Calculated properties

According to B3LYP-D4/C-PCM, Si-H scission by HF (aq., Si(GeH₃)F₂-H cluster for SiGe) (extra explicit waters: 3, etchant: 1 M, mechanism: associative) (remark: this method missed its lab check) has a G(top) − G(bottom) at 25 °C for the two points that set the ωB97M-V barrier of 68.0 kJ/mol.

At the B3LYP-D4/C-PCM level, the aqueous cleavage of the Si-O bond of Si(CH3)2-O in the ring Si(CH3)2O(SiH2O)2 (a cluster model of a low-k organosilicate) by water (3 further explicit waters, in pure water, direct path with no adduct) (remark: this method missed its lab check) shows a G(top) − G(bottom) at 25 °C for the two points that set the ωB97M-V barrier of 125.5 kJ/mol.

According to B3LYP-D4/C-PCM, In–P bond cleavage in In(OH)₂(H₂O)-PH₂ (a cluster model of InP) by HCl in aqueous solution (explicit solvation by 3 extra waters, 1 molar etchant in preassociated form, bond from metal to entering group formed first) (remark: this method missed its lab check; the metal has fewer neighbors than in many solids, so may react far more easily than its film; the metal may hold too few waters; ωB97M-V's barriers on metals are below measured ones) has a G(top) − G(bottom) at 25 °C for the two points that set the ωB97M-V barrier of 86.7 kJ/mol.

According to B3LYP-D4/C-PCM, Si–Si bond scission in Si(SiH₃)(OH)₂-SiH₃ (Si cluster model) by aqueous F⁻ in the presence of NH₄⁺ (microsolvated by 3 additional H2O, c(preassociated etchant) = 1 mol/L, associative path) (remark: this method missed its lab check) has a G(top) − G(bottom) at 25 °C for the two points that set the ωB97M-V barrier of 65.5 kJ/mol.

According to B3LYP-D4/C-PCM, acetic acid-induced W–O scission in WO₂(OH)-OWO₂OH (a cluster mimicking WO₃) in aqueous medium (microsolvated by 3 extra waters, 1 mol/L etchant, metal binds the entering ligand first) (remark: this method missed its lab check; rough, as its top isn't a saddle; the metal has fewer neighbors than in many solids, so may react far more easily than its film; the metal may hold too few waters; ωB97M-V's barriers on metals are below measured ones; forms with a further bridge, which can be much lower, were left out) has a G(top) − G(bottom) at 25 °C for the two points that set the ωB97M-V barrier of 51.1 kJ/mol.

At the B3LYP-D4/C-PCM level, the aqueous cleavage of the B-O bond of [B(OH)3-OSiH3]⁻ (a cluster model of borosilicate glass) by H3PO4 (explicit solvation by 3 extra waters, 1 molar etchant, dissociative channel) (remark: this method missed its lab check) shows a G(top) − G(bottom) at 25 °C for the two points that set the ωB97M-V barrier of 43.8 kJ/mol.

At the B3LYP-D4/C-PCM level, the oxidation of the Ge–Si bond in the SiGe cluster model GeH₂(SiH₃)-SiH₃ by HO₂⁻ in water (reactants plus 3 explicit H2O, etchant conc. 1 M, multistep oxidative route) (remark: this method missed its lab check; ωB97M-V's barriers for Ge and SiGe are far above those from measured etch rates) shows a G(top) − G(bottom) at 25 °C for the two points that set the ωB97M-V barrier of 51.7 kJ/mol.

At the B3LYP-D4/C-PCM level, Si–F bond scission by OH⁻(aq) in the SiH₂(SiH₃)–F cluster representing a halogen-etched Si surface (extra explicit waters: 3, etchant: 1 M, mechanism: associative) (remark: this method missed its lab check; rough, as its top isn't a saddle) shows a G(top) − G(bottom) at 25 °C for the two points that set the ωB97M-V barrier of 36.0 kJ/mol.